{"compound": "CuS3Ta", "space_group": "Pnma, #62", "system": "biaxial ε∥ = +1%, (001) plane", "method": "MACE-MPA-0 (machine-learned potential)", "energy relative to the unstrained structure [meV per atom]": 1.209, "average in-plane normal stress (+ tensile, − compressive) [GPa]": 0.939}
{"compound": "Ge6Si5Sn", "space_group": "P3m1, #156", "system": "biaxial ε∥ = -3%, (0001) plane", "method": "PET-OMat-S (machine-learned potential)", "energy relative to the unstrained structure [meV per atom]": 21.37, "average in-plane normal stress (+ tensile, − compressive) [GPa]": -5.096}
{"compound": "GaIn4Sb5", "space_group": "Imm2, #44", "system": "shear strain of +2.4% between the [010] and [100] directions", "method": "PET-MAD-S 1.6 (machine-learned potential)", "energy relative to the unstrained structure [meV per atom]": 0.834, "shear stress component [GPa]": 0.338}
{"compound": "Cs4MnAs2Cl12", "space_group": "R-3m", "system": "-1.5% uniaxial strain along [1-100]", "method": "PET-OMat-S+D3(BJ) (machine-learned potential)", "energy relative to the unstrained structure [meV per atom]": 0.556, "uniaxial stress σ (positive in tension) [GPa]": -0.417}